DFT results

TaNiB2 (Pnma, orthorhombic), (001) slab, no spin | r²SCAN | work function Φ: 4.86 eV